First-principles data

Formula, Space group, Case, Functional, Remark, Result
wurtzite aluminum nitride, -, "carbon replacing nitrogen next to scandium replacing aluminum, minimum-energy configuration at every charge state", r2SCAN meta-GGA, the pair may not be bound; not checked against measurements, ε(0/-) − Ev 1.69 eV; pressure derivative of the (0/-1) level position above the valence-band maximum 4 meV/GPa; pressure derivative of the (0/-1) level depth below the conduction-band minimum 38 meV/GPa
"amorphous multicomponent oxide with In, Ga and Zn cations in a mole ratio of 1:4:1", -, "Ga atom (neighbours O at 1.81, 1.85, 1.86 and 1.89 Å; nearest metal In at 2.94 Å; 2.14 Å from the defect) at an O vacancy (charge +2; the missing O was bonded to 2 Ga and 1 Zn; nearest metals Ga at 2.1 Å, Ga at 2.4 Å, Ga at 2.8 Å, Ga at 3.0 Å and Zn at 3.2 Å)", r2SCAN meta-GGA, such values missed their lab check; a learned potential made the glass, C_Q(⁷¹Ga) 5.3 MHz; quadrupole asymmetry parameter η 0.16
TaSi2 (tantalum disilicide), P6_222, "iridium diffusing by the vacancy mechanism, substituting for Si, as a complex with a vacant Si site", RPBE on r2SCAN geometries, the same calculation in r2SCAN missed its lab check, Ea for diffusion at constant cv 0.64 eV
intermediate of the gas-phase reaction Al(CH3CH(CH3)O)(CH3)2 + Si(OH)3(Si(OH)3) → Al(CH3CH(CH3)O)(Si(OH)3)(CH3) + Si(OH)3(CH3), -, "singlet, whose only reacting bonds are the old Si-Si and the new Si-C; second reactant: a molecular model of an oxygen vacancy, which is an Si-Si bond; surface modeled: silica", ωB97X-D3(BJ), -, distance between the Al and C atoms whose bond is broken in the reaction 3.94 angstrom; Al–C Mayer BO (bond cleaved in the reaction) 0.00; length of the Si-Si bond cleaved in the reaction 2.38 angstrom; Mayer bond order of the Si-Si bond cleaved in the reaction 0.93; r_Al–Si (bond formed during the reaction) 4.66 angstrom; Mayer bond order for the aluminum–silicon bond established in the course of the reaction 0.00
atomic I adsorbed on Rh(111) precovered with 2.5 Me-amd per nm², -, "1.57 nm² cell, Me-amd: N,N'-dimethylacetamidinate", r2SCAN+rVV10//rev-vdW-DF2, the same calculation in rev-vdW-DF2 missed its lab check on clean surfaces; the slab's lower magnetic state isn't used, "surface binding energy of the adsorbate, Eb (negative if bound) -3.66 eV"
near-interface N_O plus F in an a-SiO2/a-InGaZnO4 stack, -, at a depth of 1.3 Å in amorphous InGaZnO4 from interface 1, HSE06 hybrid DFT, one site in one model; its depth differs with its charge, "net spin magnetic moment in charge state +1 1 μ_B; maximum Hirshfeld spin moment on a single atom (N), charge state +1 0.53 μ_B"
amorphous In-Zn-O with In:Zn = 1:5, -, "O atom (bonded to 2 In and 2 Zn; 2.91 Å from the defect) at interstitial H (charge +1; as a hydroxyl; nearest metals Zn at 2.2 Å, Zn at 2.4 Å, Zn at 2.6 Å, Zn at 2.7 Å and In at 2.8 Å)", HSE06 on r2SCAN geometries, "such values missed their lab check; a learned potential made the glass; the sign means little, as η is near 1", electric quadrupole coupling constant C_Q of the O-17 nucleus -1.71 MHz
reaction Ru(dmbd)(CO)3* → Ru(dmbd)(CO)2* + CO* on Ru(0001) precovered with 7.5 NH per nm², -, "1.59 nm² cell, dmbd: 2,3-dimethylbutadiene", harmonic transition-state theory on r2SCAN+rVV10//rev-vdW-DF2, "the same calculation in rev-vdW-DF2 missed its lab check on clean surfaces' barriers; the layer has a lower arrangement that the search missed; may be too fast, as any rise to the separated fragments isn't counted", "log₁₀ of the reaction probability per gas-surface collision at 300 °C, without blocking by the layer 0.0"
rutile titanium dioxide, P4_2/mnm, "nickel replacing titanium, overall spin moment 1 μB when the defect charge is -1, 2 μB when it is -2", r2SCAN meta-GGA, "the carrier changes its orbital on the way; depends on the cell's size; the host also self-traps holes; such barriers missed their lab check, and real ones can be far lower", Marcus activation energy for hole capture by the defect in charge state -2 0.03 eV
amorphous In-Ga-O with In:Ga = 1:2, -, "O atom (bonded to 1 In and 2 Ga; 3.75 Å from the defect) at interstitial H (charge -1; as a hydroxyl; nearest metals Ga at 2.4 Å, Ga at 2.4 Å, Ga at 2.5 Å, Ga at 2.7 Å and In at 2.9 Å)", r2SCAN meta-GGA, "not checked against measurements; a learned potential made the glass; metals trap two of the electrons, and in HSE06 such forms are almost never as stable as charge +1; includes a lasting rearrangement of the glass; without the cell's charged background, about 0.2 eV higher per unit of positive charge; with the core hole its sign may differ", initial-state chemical shift of the O 1s binding energy from its mean in the defect-free film -0.36 eV; initial-state ΔBE(O 1s) vs. the same atom without the defect 0.01 eV
wurtzite GaN, P63mc, "Cd on Ga's site next to Fe on Ga's site, charge 0, spin 2, about C1 symmetry", r2SCAN on HSE06 geometries, -, total spin population on the Cd atoms 0.00 electrons; total spin population on the Fe atoms 3.53 electrons; total spin population on the Ga atoms 0.13 electrons; total spin population on the N atoms 0.34 electrons
MgO (magnesium oxide), Fm-3m, "cadmium replacing magnesium, charge +1, spin 1/2, about D2h symmetry, nucleus: Mg with 6 O at 2.06 to 2.15 Å, 2.15 Å from the atom with the most spin, mean of 4 alike", PBEsol on HSE06 geometries, -, ²⁵Mg quadrupolar coupling constant CQ 1.31 MHz; atomic spin population (Voronoi partitioning) -0.002 electrons